Calculated properties

r2SCAN+D3(BJ) gives Si₂CO₆ (C2) ((001)-plane biaxial strain: +1.5%) a total energy per atom referenced to zero strain of 1.997 meV atom⁻¹ and a half-trace of the in-plane stress tensor (compression negative) of 2.533 GPa.
r2SCAN+D3(BJ) gives Ti₃PtS₈ (R3̄m) a formation energy from the elements of -1.2 eV per atom.
DFT (PBEsol) predicts that PtAg₃ (Pm3̄m) has a formation energy from the elements of 0.0 eV per atom.
r2SCAN meta-GGA predicts that AgCdF₃ (Pm3̄m) has a formation energy from the elements of -1.8 eV per atom.